Simulation summary

Li2Mo2Se3 (P-1, #2) by r²SCAN => theoretical density 5.41 g/cm3, ΔE vs. competing phases 51 meV atom⁻¹, cohesive energy Ec 4.06 eV per atom
TaPt9Sn2 (P63/mmc) by r²SCAN => theoretical density 18.69 g/cm3, ΔE vs. competing phases 45 meV atom⁻¹, cohesive energy Ec 5.94 eV per atom, total density of states (TDOS) at EF 0.58 per eV per atom
Ti2Si (P6222, #180) by r²SCAN => theoretical density 4.41 g/cm3, ΔE vs. competing phases 19 meV atom⁻¹, cohesive energy Ec 5.37 eV per atom, total density of states (TDOS) at EF 0.46 per eV per atom
Lu8Al7SbO24 (P-1, #2) by r²SCAN => theoretical density 8.30 g/cm3, ΔE vs. competing phases 115 meV atom⁻¹, cohesive energy Ec 6.65 eV per atom